Simulation summary

Ti2Fe7 (Fmmm) by DFT (PBEsol) → crystal density 7.573 g/cm^3, average nearest-neighbor distance 2.350 Å, a 4.499 Å, cell length b 8.146 Å, lattice parameter c 11.65 Å, mean distance d_avg of the 16 nearest atoms from the Ti site 2.793 Å
GaN4 (C2/m) by r2SCAN meta-GGA → crystal density 4.418 g/cm^3, average nearest-neighbor distance 1.418 Å, a 7.536 Å, cell length b 3.075 Å, lattice parameter c 5.116 Å, conventional-cell β 127.1 deg
W2Ru5Pt (Amm2) by r2SCAN meta-GGA → crystal density 15.63 g/cm^3, average nearest-neighbor distance 2.682 Å, a 4.357 Å, cell length b 5.506 Å, lattice parameter c 9.460 Å, mean distance d_avg of the 12 nearest atoms from the Pt site 2.725 Å
PtZn2Ag2 (Cm) by r2SCAN meta-GGA → crystal density 11.72 g/cm^3, average nearest-neighbor distance 2.608 Å, a 7.599 Å, cell length b 4.388 Å, lattice parameter c 5.252 Å, conventional-cell β 118.8 deg
Cd2HgS3 (I4/mmm) by r2SCAN meta-GGA → crystal density 6.989 g/cm^3, average nearest-neighbor distance 2.730 Å, a 3.862 Å, lattice parameter c 16.62 Å, mean distance d_avg of the 6 nearest atoms from the S site 2.744 Å
RuBi4Br2 (I4/m), ε_biax = +2% in the (110) plane by r2SCAN+D3(BJ) (remark: doubtful: the cells may differ in a second way, such as a distortion that only some of them made, so their differences needn't come from the stated change) → crystal density 8.139 g/cm^3, ε⊥ (normal to the (110) plane) -1.848 %
CuHg2InS4 (Cm) by r2SCAN meta-GGA → crystal density 6.233 g/cm^3, average nearest-neighbor distance 2.407 Å, a 15.09 Å, cell length b 4.039 Å, lattice parameter c 6.961 Å, conventional-cell β 117.3 deg
SrFeSb2O6 (R3) by DFT (PBEsol) → crystal density 5.534 g/cm^3, average nearest-neighbor distance 2.047 Å, a 5.470 Å, lattice parameter c 16.77 Å, mean distance d_avg of the 6 nearest atoms from the Sr site 2.598 Å
Mn3NiS6 (R-3) by r2SCAN meta-GGA (remark: doubtful) → crystal density 4.035 g/cm^3, average nearest-neighbor distance 2.373 Å, a 5.958 Å, lattice parameter c 16.70 Å, mean distance d_avg of the 6 nearest atoms from the Mn site 2.399 Å
Mo2Co3Si (P63/mmc) by r2SCAN meta-GGA → crystal density 9.292 g/cm^3, average nearest-neighbor distance 2.422 Å, a 4.723 Å, mean distance d_avg of the 16 nearest atoms from the Mo site 2.752 Å
Nb5MnAu4 (P4/mmm) by r2SCAN meta-GGA → crystal density 12.90 g/cm^3, average nearest-neighbor distance 2.804 Å, a 2.893 Å, lattice parameter c 20.11 Å, mean distance d_avg of the 12 nearest atoms from the Au site 2.925 Å
Co2RhAl4 (R-3m) by r2SCAN meta-GGA → crystal density 5.864 g/cm^3, average nearest-neighbor distance 2.427 Å, a 4.069 Å, lattice parameter c 19.48 Å, mean distance d_avg of the 11 nearest atoms from the Co site 2.570 Å
AgCo2AlTe4 (I-42m) by r2SCAN meta-GGA (remark: not the ground state; doubtful) → crystal density 6.052 g/cm^3, average nearest-neighbor distance 2.519 Å, a 6.022 Å, lattice parameter c 11.55 Å, mean distance d_avg of the 4 nearest atoms from the Co site 2.459 Å
B1 beryllium oxide by r2SCAN meta-GGA → crystal density 3.489 g/cm^3, average nearest-neighbor distance 1.812 Å, a 3.624 Å, mean distance d_avg of the 6 nearest atoms from the Be site 1.812 Å; vs lab value: BeO (bromellite, wurtzite type, P63mc): density = 3.017 g/cm³
PbS (Amm2) by r2SCAN+rVV10 → crystal density 6.940 g/cm^3, average nearest-neighbor distance 2.732 Å, a 4.094 Å, cell length b 10.06 Å, lattice parameter c 8.340 Å, average first-shell bond length around the Pb site 2.775 Å; vs lab value: PbS (galena, Fm-3m): density = 7.58 g/cm³ (298 K, approximate)
Hf3AuN (Pm-3m), +2% biaxial strain in the (110) plane by r2SCAN meta-GGA → crystal density 14.37 g/cm^3, average nearest-neighbor distance 2.375 Å, min. N–1NN distance 2.196 Å, maximum first-shell N–neighbour separation r_max 2.237 Å, ε⊥ (normal to the (110) plane) -1.706 %
Zn6InO8 (Fm-3m) by r2SCAN meta-GGA → crystal density 5.028 g/cm^3, average nearest-neighbor distance 1.993 Å, a 9.432 Å, mean distance d_avg of the 4 nearest atoms from the Zn site 1.972 Å
TaRh (Cmmm) by r2SCAN meta-GGA → crystal density 14.92 g/cm^3, average nearest-neighbor distance 2.730 Å, a 6.543 Å, cell length b 6.774 Å, lattice parameter c 2.850 Å, mean distance d_avg of the 11 nearest atoms from the Ta site 2.795 Å
Zr2BP (Cmcm) by r2SCAN meta-GGA → crystal density 5.636 g/cm^3, average nearest-neighbor distance 2.380 Å, a 3.720 Å, cell length b 20.70 Å, lattice parameter c 3.432 Å, mean distance d_avg of the 6 nearest atoms from the P site 2.542 Å
HfNb5AlN7 (I4mm) by r2SCAN meta-GGA → crystal density 8.629 g/cm^3, average nearest-neighbor distance 2.138 Å, a 3.075 Å, lattice parameter c 31.25 Å, mean distance d_avg of the 6 nearest atoms from the Al site 2.100 Å
Nb6Ga2C (I4/mmm) by DFT (PBEsol) → crystal density 8.227 g/cm^3, average nearest-neighbor distance 2.292 Å, a 6.226 Å, lattice parameter c 7.383 Å, average first-shell bond length around the Nb site 2.133 Å
ordered Hf0.5Ti0.5VGe (Cmcm) by r2SCAN meta-GGA → crystal density 8.322 g/cm^3, average nearest-neighbor distance 2.615 Å, a 5.164 Å, cell length b 14.17 Å, lattice parameter c 5.165 Å
VZn7 (Fm-3m) by DFT (PBEsol) → crystal density 7.649 g/cm^3, average nearest-neighbor distance 2.692 Å, a 7.615 Å, mean distance d_avg of the 12 nearest atoms from the V site 2.692 Å
Cu9In2Ge (I4/mmm), I4/mmm order with 56% unlike pairs by r2SCAN meta-GGA → crystal density 9.072 g/cm^3, average nearest-neighbor distance 2.599 Å, a 5.340 Å, lattice parameter c 22.44 Å